## NbOsB in Pbam
DFT-r2SCAN results
states at the Fermi level: 0.33 per eV per atom